{"formula": "FeCoNi3 (110)", "sg": "No. 107", "case": "5.2 Å film", "xc": "r2SCAN", "vacuum work function [eV]": 4.7}
{"formula": "IrCoGe4 (101)", "sg": "No. 123", "case": "13.3 Å film", "xc": "HSE06", "vacuum work function [eV]": 4.8}
{"formula": "ScPt2In (110)", "sg": "No. 123", "case": "7.3 Å film", "xc": "SCAN+rVV10", "vacuum work function [eV]": 4.5}
{"formula": "Pd2Te2SeS", "sg": "No. 156", "case": "freestanding sheet, 1 layer", "xc": "r2SCAN+D3(BJ)", "remark": "doubtful", "vacuum work function [eV]": 6.1}
{"formula": "VPd2Zn (110)", "sg": "No. 123", "case": "7.7 Å film", "xc": "r2SCAN", "vacuum work function [eV]": 4.5}
{"formula": "MnAu3 (100)", "sg": "No. 139", "case": "8.0 Å film", "xc": "r2SCAN", "vacuum work function [eV]": 4.7}
{"formula": "FePtNi", "case": "(100) film, about 8 Å thick (on the ordered crystal's own axes), with Co for the outermost Fe", "xc": "r2SCAN", "vacuum work function [eV]": 5.0}
{"formula": "lutetium dodecaboride (001)", "sg": "No. 225", "case": "7.4 Å film", "measured": "LuB12 (phase not stated): work function 4.3 eV (compact sample, effective value at 1900 K, thermionic emission)", "xc": "PBEsol", "vacuum work function [eV]": 5.3}